* trigonal EuLi$_{2}$O$_{4}$Si in P3$_{1}$21, #152: DFT-r2SCAN heat of formation -2.86 eV per atom
* monoclinic LaP$_{7}$ in P2$_{1}$/c, #14: DFT-r2SCAN heat of formation -0.53 eV per atom
* rhombohedral BBe$_{2}$F$_{2}$KO$_{3}$ in R32, #155: DFT-r2SCAN heat of formation -3.04 eV per atom
* UCuPO in P4/nmm: DFT-r2SCAN heat of formation -1.86 eV per atom
* hexagonal BaGe$_{3}$O$_{9}$Sn in P$\bar{6}$c2, #188: DFT-r2SCAN heat of formation -2.09 eV per atom
* BiTi8O7 in Cmmm: DFT-r2SCAN heat of formation -2.46 eV per atom
* BaBe(PO4)F in Cc: DFT-r2SCAN heat of formation -3.18 eV per atom
* rhombohedral La$_{2}$MgO$_{6}$V in R$\bar{3}$, #148: r2SCAN+U heat of formation -3.36 eV per atom